First-principles data

[HSE] tetragonal Li5NiOF5 (P4/mmm): maximum absolute local magnetic moment on Ni (atomic-sphere integration) = 1.69 μB
[HSE] A-site-ordered BaYMn2O6 (C2/m): maximum absolute local magnetic moment on Mn (atomic-sphere integration) = 3.13 μB